Mo₂As₂P (Cm, #8) by DFT (LDA) (remark: doubtful: it includes the strain energy of another functional's geometry) -> relative energy vs. the Imm2 ordering with 30% heteroatomic pairs -26.25 meV per atom